crystal	case	theory	remark	result
the reaction CHNH2* → NH2* + CH* on Ru(10-15)	-	rev-vdW-DF2	this method missed its lab check	activation barrier from the adsorbed reactant 0.96 eV
reaction Al(CH2CHCH2)(N(CH3)2)2* → Al(CH2CHCH2)(N(CH3)2)* + N(CH3)2* on Al/Co-terminated CoAl(110)	-	r²SCAN+rVV10//rev-vdW-DF2	the same calculation in rev-vdW-DF2 missed its lab check; the program warned about an electronic state; the slab's lower magnetic state isn't used	activation barrier from the adsorbed reactant 0.30 eV
*CC(O)O → *CCO + *O over Cu(111)	-	optB88-vdW//rev-vdW-DF2	the same calculation in rev-vdW-DF2 missed its lab check	activation barrier from the adsorbed reactant 0.32 eV
reaction MoH2Cp2* → MoH2(Cp)* + (Cp)* on Mo(110) precovered with 6.8 O per nm²	in-plane cell area 1.75 nm²	RPBE//rev-vdW-DF2	-	activation barrier from the adsorbed reactant 0.23 eV; energy of the transition state relative to the gas-phase reactant -0.50 eV
surface reaction cyclo[CH(SiH3)CHCHCHCH](ads) → Cp(ads) + SiH3(ads) on Si-terminated MnP-type RhSi(011) (b < a < c setting)	-	r²SCAN+rVV10//rev-vdW-DF2	the same calculation in rev-vdW-DF2 missed its lab check; a pose with a barely broken bond is lower; it probably has a faster way to split; only an estimate, as no saddle converged	activation barrier from the adsorbed reactant 0.43 eV
the reaction Al(Cp)* → Al* + (Cp)* on Al/Ir-terminated IrAl(110)	-	optB88-vdW//rev-vdW-DF2	the same calculation in rev-vdW-DF2 missed its lab check	activation barrier from the adsorbed reactant 1.21 eV; energy of the transition state relative to the gas-phase reactant -2.07 eV
dissociation of SiH3N(CH3)2* into SiH2N(CH3)2* and H* on Si-terminated hexagonal MoSi2(10-11)	-	r²SCAN+rVV10//rev-vdW-DF2	the same calculation in rev-vdW-DF2 missed its lab check	activation barrier from the adsorbed reactant 0.44 eV; energy of the transition state relative to the gas-phase reactant -0.30 eV
*SiH3I → *SiH3 + *I on Mo3Si(110) (Si-terminated)	-	r²SCAN+rVV10//rev-vdW-DF2	the same calculation in rev-vdW-DF2 missed its lab check; it probably has a faster way to split	activation barrier from the adsorbed reactant 0.04 eV; energy of the transition state relative to the gas-phase reactant -1.79 eV
reaction Rh(acac)* → Rh* + acac* on Rh(211)	acac: acetylacetonate	RPBE//rev-vdW-DF2	-	activation barrier from the adsorbed reactant 0.63 eV
the reaction CH4* → CH3* + H* on Al-terminated Al3Ti(110)	-	RPBE//rev-vdW-DF2	-	activation barrier from the adsorbed reactant 1.85 eV; energy of the transition state relative to the gas-phase reactant 1.90 eV
the reaction Hacac* → acac* + H* on Si-terminated PtSi(011) (axes b < a < c)	Hacac: acetylacetone (enol), acac: acetylacetonate	r²SCAN+rVV10//rev-vdW-DF2	the same calculation in rev-vdW-DF2 missed its lab check	activation barrier from the adsorbed reactant 1.14 eV; energy of the transition state relative to the gas-phase reactant -1.27 eV
the reaction RhF2* → RhF* + F* on Al/Rh-terminated RhAl(110)	-	RPBE//rev-vdW-DF2	further bonds break past the saddle	activation barrier from the adsorbed reactant 0.42 eV
reaction cyclo[CCHCHCHCHCHCHCH]* → CHCHCHCHCCHCHCH* on Al-terminated θ-CuAl2(001)	-	optB88-vdW//rev-vdW-DF2	the same calculation in rev-vdW-DF2 missed its lab check; the surface itself rearranges	activation barrier from the adsorbed reactant 1.15 eV
detachment of a C atom from a C6* chain to give CCCCC* + C* on TaSi2(10-12) with Si termination	chain-C6: a chain of bare carbon atoms	rev-vdW-DF2	this method missed its lab check; the surface itself rearranges	activation barrier from the adsorbed reactant 1.91 eV
reaction C2* → 2 C* on Ni/Si-terminated NiSi(010) (axes b < a < c)	-	optB88-vdW//rev-vdW-DF2	the same calculation in rev-vdW-DF2 missed its lab check; the surface itself rearranges	activation barrier from the adsorbed reactant 1.41 eV
SiH2Br2(a) → SiH2Br(a) + Br(a) on the Si-terminated (112) face of the tetragonal polymorph of WSi2	-	RPBE//rev-vdW-DF2	the reactant is unbound in this method, so this means little	activation barrier from the adsorbed reactant 0.25 eV